Compound	Symmetry	System	Method	Remark	Result
SnCdSSe	-	two-dimensional (2D) nanosheet	AM05	doubtful	computed bandgap 0.42 eV
Zr6CN3	R3	+2.25% strain along the [0001] axis, no transverse cell relaxation	PET-MAD-S 1.6 (machine-learned potential)	-	strain energy 7.162 meV per atom; uniaxial tensile stress (negative in compression) 6.927 GPa